Computed values

| Formula | Case | Functional | Remark | Result |
|---|---|---|---|---|
| zincblende GeSi | substitutional B on the Si site (B_Si), ordered host, 1×10²⁰ defects per cm³ in charge state -1, excluding free-carrier scattering | r²SCAN + T-matrix and Boltzmann transport | this method missed its lab check on dopants that give free carriers; the real, disordered material conducts heat much less well | lattice thermal conductivity κL at 300 K in the mass-only approximation for defect scattering 120 W/mK; lattice thermal conductivity at 300 K with defect scattering from force-constant changes only 106 W/mK |
| indium arsenide | substitutional Si on the As site (Si_As), N_defect = 1e20 cm^-3, charge state -1, free-carrier scattering omitted | r²SCAN + T-matrix and Boltzmann transport | this method missed its lab check on dopants that give free carriers; the host's gap nearly or wholly closes in this functional | lattice thermal conductivity κL at 300 K in the mass-only approximation for defect scattering 22.3 W/mK |